Relaxed structures from a DFT study of the etch step Cl2(g) → Cl (on 1 O and 1 Ti) + Cl (on 1 Ti), with the surface's Ti-O parted (Cl2 breaking its Cl-Cl bond) on bare anatase TiO2(001)

They can include metastable forms and reference structures, such as a clean host or a free molecule. Learned potentials proposed many of the starting structures, and made any amorphous part.

A slab (Cl2O72Ti36), relaxed in r2SCAN+rVV10 with the first 54 atoms held:
110
Lattice="11.3252 0 0 0 11.3252 0 0 0 25" pbc="T T F"
O 3.769 2.027 6
O 7.544 2.027 6
O 11.319 2.027 6
O 3.769 5.802 6
O 7.544 5.802 6
O 11.319 5.802 6
O 3.769 9.577 6
O 7.544 9.577 6
O 11.319 9.577 6
Ti 3.769 3.681 6.552
Ti 7.544 3.681 6.552
Ti 11.319 3.681 6.552
Ti 3.769 7.456 6.552
Ti 7.544 7.456 6.552
Ti 11.319 7.456 6.552
Ti 3.769 11.231 6.552
Ti 7.544 11.231 6.552
Ti 11.319 11.231 6.552
O 1.882 0.134 6.915
O 5.657 0.134 6.915
O 9.432 0.134 6.915
O 1.882 3.909 6.915
O 5.657 3.909 6.915
O 9.432 3.909 6.915
O 1.882 7.684 6.915
O 5.657 7.684 6.915
O 9.432 7.684 6.915
O 3.769 3.637 8.476
O 7.544 3.637 8.476
O 11.319 3.637 8.476
O 3.769 7.412 8.476
O 7.544 7.412 8.476
O 11.319 7.412 8.476
O 3.769 11.187 8.476
O 7.544 11.187 8.476
O 11.319 11.187 8.476
Ti 1.881 3.761 8.87
Ti 5.657 3.761 8.87
Ti 9.432 3.761 8.87
Ti 1.881 7.536 8.87
Ti 5.657 7.536 8.87
Ti 9.432 7.536 8.87
Ti 1.881 11.311 8.87
Ti 5.657 11.311 8.87
Ti 9.432 11.311 8.87
O 1.881 1.839 9.29
O 5.657 1.839 9.29
O 9.432 1.839 9.29
O 1.881 5.614 9.29
O 5.657 5.614 9.29
O 9.432 5.614 9.29
O 1.881 9.389 9.29
O 5.657 9.389 9.29
O 9.432 9.389 9.29
O 1.904 7.507 10.846
O 9.415 7.507 10.845
O 1.828 3.72 10.868
O 5.66 3.717 10.856
O 9.491 3.721 10.868
O 5.659 7.502 10.859
O 1.909 11.275 10.856
O 5.661 11.288 10.859
O 9.411 11.276 10.856
Ti 1.868 1.871 11.273
Ti 5.661 1.877 11.292
Ti 9.455 1.875 11.274
Ti 1.859 5.647 11.286
Ti 5.659 5.647 11.276
Ti 9.457 5.65 11.286
Ti 1.905 9.411 11.261
Ti 5.659 9.427 11.272
Ti 9.413 9.414 11.261
O 11.322 9.292 11.649
O 11.322 1.648 11.68
O 3.753 1.78 11.692
O 7.571 1.78 11.694
O 3.773 5.493 11.661
O 7.544 5.493 11.66
O 11.321 5.607 11.682
O 3.781 9.302 11.666
O 7.537 9.302 11.666
O 5.661 2.014 13.243
O 5.658 5.799 13.232
O 1.905 5.897 13.203
O 9.409 5.905 13.199
O 1.886 9.534 13.213
O 9.431 9.532 13.213
O 5.659 9.61 13.228
O 1.822 2.014 13.266
O 9.502 2.02 13.274
Ti 11.322 9.373 13.55
Ti 11.323 1.566 13.624
Ti 3.758 1.818 13.608
Ti 7.563 1.819 13.608
Ti 3.765 5.574 13.577
Ti 7.552 5.576 13.577
Ti 3.78 9.355 13.598
Ti 7.538 9.356 13.598
Ti 11.32 5.937 13.668
O 3.747 0.162 14.145
O 7.575 0.163 14.145
O 3.74 3.913 14.123
O 7.579 3.916 14.123
O 3.8 7.712 14.146
O 7.516 7.713 14.148
O 11.318 11.243 14.13
O 11.322 7.754 14.293
O 11.309 4.551 14.647
Cl 0.07 2.828 15.861
Cl 0.183 1.131 17.144

A slab (Cl2O72Ti36), relaxed in r2SCAN+rVV10 with the first 54 atoms held:
110
Lattice="11.3252 0 0 0 11.3252 0 0 0 25" pbc="T T F"
O 3.769 2.027 6
O 7.544 2.027 6
O 11.319 2.027 6
O 3.769 5.802 6
O 7.544 5.802 6
O 11.319 5.802 6
O 3.769 9.577 6
O 7.544 9.577 6
O 11.319 9.577 6
Ti 3.769 3.681 6.552
Ti 7.544 3.681 6.552
Ti 11.319 3.681 6.552
Ti 3.769 7.456 6.552
Ti 7.544 7.456 6.552
Ti 11.319 7.456 6.552
Ti 3.769 11.231 6.552
Ti 7.544 11.231 6.552
Ti 11.319 11.231 6.552
O 1.882 0.134 6.915
O 5.657 0.134 6.915
O 9.432 0.134 6.915
O 1.882 3.909 6.915
O 5.657 3.909 6.915
O 9.432 3.909 6.915
O 1.882 7.684 6.915
O 5.657 7.684 6.915
O 9.432 7.684 6.915
O 3.769 3.637 8.476
O 7.544 3.637 8.476
O 11.319 3.637 8.476
O 3.769 7.412 8.476
O 7.544 7.412 8.476
O 11.319 7.412 8.476
O 3.769 11.187 8.476
O 7.544 11.187 8.476
O 11.319 11.187 8.476
Ti 1.881 3.761 8.87
Ti 5.657 3.761 8.87
Ti 9.432 3.761 8.87
Ti 1.881 7.536 8.87
Ti 5.657 7.536 8.87
Ti 9.432 7.536 8.87
Ti 1.881 11.311 8.87
Ti 5.657 11.311 8.87
Ti 9.432 11.311 8.87
O 1.881 1.839 9.29
O 5.657 1.839 9.29
O 9.432 1.839 9.29
O 1.881 5.614 9.29
O 5.657 5.614 9.29
O 9.432 5.614 9.29
O 1.881 9.389 9.29
O 5.657 9.389 9.29
O 9.432 9.389 9.29
O 1.885 3.725 10.858
O 5.657 3.727 10.857
O 9.438 3.727 10.857
O 1.885 7.502 10.857
O 5.65 7.502 10.854
O 9.446 7.501 10.854
O 1.885 11.278 10.856
O 5.677 11.277 10.86
O 9.419 11.278 10.86
Ti 1.885 1.875 11.279
Ti 5.668 1.875 11.279
Ti 9.428 1.875 11.278
Ti 5.656 5.649 11.272
Ti 9.44 5.649 11.273
Ti 1.885 5.651 11.275
Ti 1.885 9.426 11.275
Ti 5.658 9.423 11.274
Ti 9.437 9.423 11.274
O 3.775 1.746 11.674
O 11.32 1.746 11.673
O 7.547 1.786 11.681
O -0.001 5.52 11.667
O 3.77 5.521 11.666
O 7.548 5.538 11.658
O 3.772 9.304 11.667
O 7.548 9.276 11.664
O 11.322 9.304 11.667
O 1.884 2.01 13.236
O 5.666 2.009 13.238
O 9.43 2.012 13.237
O 1.885 5.796 13.231
O 5.657 5.797 13.225
O 9.437 5.796 13.227
O 1.884 9.57 13.229
O 5.662 9.555 13.229
O 9.433 9.554 13.23
Ti 3.773 1.784 13.595
Ti 7.547 1.833 13.627
Ti 11.32 1.785 13.595
Ti 3.771 5.563 13.59
Ti 7.547 5.577 13.576
Ti 11.324 5.563 13.592
Ti 3.772 9.34 13.593
Ti 7.547 9.312 13.582
Ti 11.323 9.339 13.593
O 3.777 0.129 14.144
O 7.55 0.092 14.112
O 11.315 0.13 14.144
O -0.001 3.909 14.138
O 3.771 3.909 14.134
O 7.546 3.91 14.096
O 0 7.686 14.144
O 3.77 7.688 14.145
O 7.547 7.661 14.144
Cl 7.544 1.311 16.12
Cl 7.513 2.727 17.629

A slab (Cl2O72Ti36), relaxed in r2SCAN+rVV10 with the first 54 atoms held:
110
Lattice="11.3252 0 0 0 11.3252 0 0 0 25" pbc="T T F"
O 3.769 2.027 6
O 7.544 2.027 6
O 11.319 2.027 6
O 3.769 5.802 6
O 7.544 5.802 6
O 11.319 5.802 6
O 3.769 9.577 6
O 7.544 9.577 6
O 11.319 9.577 6
Ti 3.769 3.681 6.552
Ti 7.544 3.681 6.552
Ti 11.319 3.681 6.552
Ti 3.769 7.456 6.552
Ti 7.544 7.456 6.552
Ti 11.319 7.456 6.552
Ti 3.769 11.231 6.552
Ti 7.544 11.231 6.552
Ti 11.319 11.231 6.552
O 1.882 0.134 6.915
O 5.657 0.134 6.915
O 9.432 0.134 6.915
O 1.882 3.909 6.915
O 5.657 3.909 6.915
O 9.432 3.909 6.915
O 1.882 7.684 6.915
O 5.657 7.684 6.915
O 9.432 7.684 6.915
O 3.769 3.637 8.476
O 7.544 3.637 8.476
O 11.319 3.637 8.476
O 3.769 7.412 8.476
O 7.544 7.412 8.476
O 11.319 7.412 8.476
O 3.769 11.187 8.476
O 7.544 11.187 8.476
O 11.319 11.187 8.476
Ti 1.881 3.761 8.87
Ti 5.657 3.761 8.87
Ti 9.432 3.761 8.87
Ti 1.881 7.536 8.87
Ti 5.657 7.536 8.87
Ti 9.432 7.536 8.87
Ti 1.881 11.311 8.87
Ti 5.657 11.311 8.87
Ti 9.432 11.311 8.87
O 1.881 1.839 9.29
O 5.657 1.839 9.29
O 9.432 1.839 9.29
O 1.881 5.614 9.29
O 5.657 5.614 9.29
O 9.432 5.614 9.29
O 1.881 9.389 9.29
O 5.657 9.389 9.29
O 9.432 9.389 9.29
O 1.88 3.728 10.856
O 5.662 3.726 10.857
O 9.432 3.724 10.858
O 1.872 7.502 10.855
O 5.669 7.501 10.854
O 9.435 7.502 10.857
O 1.899 11.277 10.859
O 5.644 11.277 10.86
O 9.432 11.277 10.856
Ti 1.888 1.873 11.278
Ti 5.649 1.876 11.278
Ti 9.433 1.877 11.279
Ti 1.879 5.647 11.272
Ti 5.664 5.651 11.273
Ti 9.434 5.652 11.276
Ti 1.881 9.422 11.273
Ti 5.661 9.424 11.274
Ti 9.435 9.429 11.276
O 7.543 1.745 11.677
O 11.321 1.745 11.672
O 3.772 1.783 11.678
O 3.771 5.539 11.657
O 7.549 5.52 11.667
O 11.318 5.519 11.668
O 3.771 9.276 11.664
O 7.546 9.3 11.667
O 11.321 9.305 11.668
O 1.886 2.013 13.228
O 5.65 2.01 13.242
O 9.433 2.013 13.238
O 1.881 5.795 13.227
O 5.661 5.8 13.225
O 9.434 5.796 13.233
O 1.886 9.557 13.231
O 5.657 9.555 13.23
O 9.434 9.573 13.231
Ti 3.771 1.833 13.624
Ti 7.546 1.784 13.597
Ti 11.323 1.788 13.597
Ti 3.771 5.578 13.575
Ti 7.547 5.564 13.592
Ti 11.32 5.561 13.592
Ti 3.772 9.312 13.581
Ti 7.547 9.337 13.593
Ti 11.321 9.342 13.595
O 3.779 0.094 14.118
O 7.541 0.132 14.146
O 3.775 3.911 14.094
O 7.544 3.912 14.141
O 11.322 3.907 14.139
O 3.771 7.661 14.143
O 7.55 7.687 14.146
O 11.318 7.69 14.145
O 0.002 0.135 14.152
Cl 3.437 1.329 16.091
Cl 3.138 2.787 17.528
